r2SCAN+rVV10 run on CsTlGeOS2 [C2/m] finished: electrons per atom (filled shells, Cs 5p) = 5.9, band centre from the valence band top (filled shells, Cs 5p) = -7.63 eV, electrons per atom (filled shells, Tl 6s) = 1.9, band centre from the valence band top (filled shells, Tl 6s) = -3.83 eV, electrons per atom (filled shells, Tl 6p) = 0.8, band centre from the valence band top (filled shells, Tl 6p) = -2.09 eV
r2SCAN+rVV10 run on La2CoGaBi [P4/mmm] finished: electrons per atom (filled shells, Bi 6p) = 3.6, band centre from the Fermi level (filled shells, Bi 6p) = -2.15 eV
r²SCAN run on Ag2Au9Al4 [P-3m1] finished: electrons per atom (filled shells, Ag 4d) = 9.8, band centre from the Fermi level (filled shells, Ag 4d) = -4.63 eV, electrons per atom (filled shells, Au 5d) = 9.7, band centre from the Fermi level (filled shells, Au 5d) = -5.17 eV, electrons per atom (filled shells, Al 3p) = 2.5, band centre from the Fermi level (filled shells, Al 3p) = -4.16 eV
r2SCAN+rVV10 run on AgInAl4Se8 [C2] finished: electrons per atom (filled shells, Se 4p) = 4.6, band centre from the valence band top (filled shells, Se 4p) = -2.66 eV
r²SCAN run on Ca2YSbO6 [R-3] finished: electrons per atom (filled shells, O 2p) = 5.1, band centre from the valence band top (filled shells, O 2p) = -1.53 eV
r2SCAN+rVV10 run on C16H20FNO2 [P1] finished: electrons per atom (filled shells, N 2p) = 3.4, band centre from the valence band top (filled shells, N 2p) = -4.54 eV, electrons per atom (filled shells, F 2p) = 5.3, band centre from the valence band top (filled shells, F 2p) = -4.53 eV
r2SCAN+U run on Ba2LaCu2NbO8 [I4/mcm] finished: electrons per atom (filled shells, Ba 5p) = 5.9, band centre from the valence band top (filled shells, Ba 5p) = -10.94 eV, electrons per atom (filled shells, La 5d) = 1.2, band centre from the valence band top (filled shells, La 5d) = -2.71 eV, electrons per atom (filled shells, La 4f) = 0.2, band centre from the valence band top (filled shells, La 4f) = -1.48 eV
r2SCAN+U run on RbBiCu2F8 [I422] finished: electrons per atom (filled shells, Rb 4p) = 6.0, band centre from the valence band top (filled shells, Rb 4p) = -7.18 eV, electrons per atom (filled shells, Bi 6s) = 1.9, band centre from the valence band top (filled shells, Bi 6s) = -6.97 eV, electrons per atom (filled shells, Bi 6p) = 0.9, band centre from the valence band top (filled shells, Bi 6p) = -3.98 eV
r²SCAN run on Tl3MgHg2F9 [P-3m1] finished: electrons per atom (filled shells, F 2p) = 5.7, band centre from the valence band top (filled shells, F 2p) = -2.39 eV
r²SCAN run on Fe6AlGe [Cmmm] finished: electrons per atom (filled shells, Ge 4p) = 3.3, band centre from the Fermi level (filled shells, Ge 4p) = -4.62 eV
r²SCAN run on CaFe6Ge6 [Immm] finished: electrons per atom (filled shells, Fe 3d) = 6.8, band centre from the Fermi level (filled shells, Fe 3d) = -2.82 eV, electrons per atom (filled shells, Ge 4s) = 1.5, band centre from the Fermi level (filled shells, Ge 4s) = -9.18 eV, electrons per atom (filled shells, Ge 4p) = 3.1, band centre from the Fermi level (filled shells, Ge 4p) = -3.88 eV
r²SCAN run on GaZrF5 [C2/c] finished: electrons per atom (filled shells, F 2p) = 5.5, band centre from the valence band top (filled shells, F 2p) = -4.46 eV
r2SCAN+rVV10 run on CsRb2At3 [P-3m1] finished: electrons per atom (filled shells, Cs 5p) = 6.0, band centre from the valence band top (filled shells, Cs 5p) = -7.27 eV, electrons per atom (filled shells, Rb 4p) = 6.0, band centre from the valence band top (filled shells, Rb 4p) = -9.80 eV, electrons per atom (filled shells, At 6p) = 5.7, band centre from the valence band top (filled shells, At 6p) = -0.46 eV
r2SCAN+U run on NiRhBO5 [P-1] finished: electrons per atom (filled shells, Ni 3d) = 8.2, band centre from the Fermi level (filled shells, Ni 3d) = -3.29 eV, electrons per atom (filled shells, Rh 4d) = 6.9, band centre from the Fermi level (filled shells, Rh 4d) = -3.72 eV, electrons per atom (filled shells, B 2p) = 0.9, band centre from the Fermi level (filled shells, B 2p) = -5.95 eV
r²SCAN run on La3Ga3Al2 [Cmcm] finished: electrons per atom (filled shells, Ga 4p) = 2.2, band centre from the Fermi level (filled shells, Ga 4p) = -2.05 eV, electrons per atom (filled shells, Al 3p) = 2.0, band centre from the Fermi level (filled shells, Al 3p) = -2.87 eV
r²SCAN run on Sc2Zn15Ga2 [R-3m] finished: electrons per atom (filled shells, Ga 4p) = 3.2, band centre from the Fermi level (filled shells, Ga 4p) = -4.03 eV
r²SCAN run on Ta2GaAl [Cmcm] finished: electrons per atom (filled shells, Al 3p) = 2.3, band centre from the Fermi level (filled shells, Al 3p) = -4.06 eV
r²SCAN run on famatinite Cu3SbS4 finished: electrons per atom (filled shells, Cu 3d) = 9.7, band centre from the Fermi level (filled shells, Cu 3d) = -2.30 eV, electrons per atom (filled shells, Sb 5s) = 1.6, band centre from the Fermi level (filled shells, Sb 5s) = -10.95 eV, electrons per atom (filled shells, Sb 5p) = 2.5, electrons per atom (filled shells, S 3p) = 4.8
r²SCAN run on RuAs3O9 [P-1] finished: electrons per atom (filled shells, O 2p) = 4.7, band centre from the valence band top (filled shells, O 2p) = -5.03 eV
r2SCAN+rVV10 run on Ga2SnTe4 [Cccm] finished: electrons per atom (filled shells, Te 5s) = 1.7, band centre from the valence band top (filled shells, Te 5s) = -10.62 eV, electrons per atom (filled shells, Te 5p) = 4.3, band centre from the valence band top (filled shells, Te 5p) = -2.20 eV
r²SCAN run on Sr2GaSbS5 [Cmc2_1] finished: electrons per atom (filled shells, Ga 4s) = 1.0, band centre from the valence band top (filled shells, Ga 4s) = -7.87 eV, electrons per atom (filled shells, Ga 4p) = 1.7, electrons per atom (filled shells, Sb 5s) = 1.9, band centre from the valence band top (filled shells, Sb 5s) = -7.92 eV, electrons per atom (filled shells, Sb 5p) = 2.3
r2SCAN+rVV10 run on Ba3Sc2Sb4 [C2/m] finished: electrons per atom (filled shells, Sb 5p) = 4.5, band centre from the valence band top (filled shells, Sb 5p) = -2.05 eV
r²SCAN run on Tl2BaCdF6 [P21/c] finished: electrons per atom (filled shells, Cd 4d) = 10, band centre from the valence band top (filled shells, Cd 4d) = -5.37 eV, electrons per atom (filled shells, F 2p) = 5.7, band centre from the valence band top (filled shells, F 2p) = -2.16 eV
r²SCAN run on BaAuGe2 [Cmcm] finished: electrons per atom (filled shells, Ba 5p) = 6.0, band centre from the Fermi level (filled shells, Ba 5p) = -13.50 eV, electrons per atom (filled shells, Au 5d) = 9.6, band centre from the Fermi level (filled shells, Au 5d) = -5.11 eV, electrons per atom (filled shells, Ge 4s) = 1.6, band centre from the Fermi level (filled shells, Ge 4s) = -8.26 eV
r2SCAN+U run on mullite-type LaMn2O5 finished: electrons per atom (filled shells, La 5d) = 1.1, band centre from the valence band top (filled shells, La 5d) = -3.12 eV, electrons per atom (filled shells, La 4f) = 0.2, band centre from the valence band top (filled shells, La 4f) = -2.12 eV, electrons per atom (filled shells, Mn 3d) = 4.8, band centre from the valence band top (filled shells, Mn 3d) = -3.50 eV
r²SCAN run on CsMgAlH6 [Imma] finished: electrons per atom (filled shells, Cs 5p) = 6.0, band centre from the valence band top (filled shells, Cs 5p) = -7.92 eV, electrons per atom (filled shells, Al 3p) = 1.9, band centre from the valence band top (filled shells, Al 3p) = -3.25 eV, electrons per atom (filled shells, H 1s) = 1.4, band centre from the valence band top (filled shells, H 1s) = -2.43 eV
r²SCAN run on LaYSc2 [Cmmm] finished: electrons per atom (filled shells, La 5d) = 2.9, band centre from the Fermi level (filled shells, La 5d) = -1.01 eV, electrons per atom (filled shells, La 4f) = 0.1, band centre from the Fermi level (filled shells, La 4f) = -0.41 eV, electrons per atom (filled shells, Y 4d) = 2.2, band centre from the Fermi level (filled shells, Y 4d) = -0.89 eV
r²SCAN run on V12CoSn3 [Pmmm] finished: electrons per atom (filled shells, Sn 5p) = 3.3, band centre from the Fermi level (filled shells, Sn 5p) = -3.51 eV
r2SCAN+rVV10 run on C14H14N2O5 [P-1] finished: electrons per atom (filled shells, N 2p) = 3.7, band centre from the valence band top (filled shells, N 2p) = -5.09 eV
r²SCAN run on Ca3Mg2Ga4 [C2/m] finished: electrons per atom (filled shells, Ga 4s) = 1.4, band centre from the Fermi level (filled shells, Ga 4s) = -6.19 eV, electrons per atom (filled shells, Ga 4p) = 3.1, band centre from the Fermi level (filled shells, Ga 4p) = -1.84 eV
r²SCAN run on FePdAs6 [C2/m] finished: electrons per atom (filled shells, As 4p) = 3.3, band centre from the Fermi level (filled shells, As 4p) = -3.87 eV
r²SCAN run on LaPdAuSn2 [P2_1/m] finished: electrons per atom (filled shells, Au 5d) = 9.6, band centre from the Fermi level (filled shells, Au 5d) = -4.93 eV, electrons per atom (filled shells, Sn 5s) = 1.4, band centre from the Fermi level (filled shells, Sn 5s) = -7.73 eV, electrons per atom (filled shells, Sn 5p) = 2.8, band centre from the Fermi level (filled shells, Sn 5p) = -3.02 eV